[MACE-MPA-0 (machine-learned potential)] tetragonal PbSb2Te4 in I-4m2 (remark: without LO-TO splitting): top zone-centre optical mode = 109 1/cm
[GGA-PBE] HfSTe, freestanding sheet (remark: without LO-TO splitting): top zone-centre optical mode = 283 1/cm